crystal  system  method  remark  O K-edge absorption threshold (taken at a cross-section of 0.25 Mb) [eV]  O K-edge XAS intensity-weighted average energy (IWAE, 528–548 eV) [eV]  E_peak (O K-edge XAS, peak 1 of 3) [eV]  photon energy of O K-edge absorption peak 2 of 3 [eV]  hν at O K-edge XAS peak 3 of 3 [eV]
InGaZnO4 (amorphous)  O atom (neighbours Ga at 1.82 Å (which has 4 O), Zn at 1.91 Å (4 O), In at 2.27 Å (6 O); 1.47 Å from the defect) at an O vacancy (charge +2; the missing O was bonded to 1 In and 2 Ga; nearest metals Ga at 1.9 Å, Ga at 2.2 Å, In at 2.3 Å, Zn at 2.8 Å and Zn at 2.9 Å), broadened by 1 eV, energy scale aligned to the experimental peak of ZnO  r2SCAN with a full core hole  such values missed their lab check; a learned potential made the glass  531.84  538.38  534.1  537.2  540.4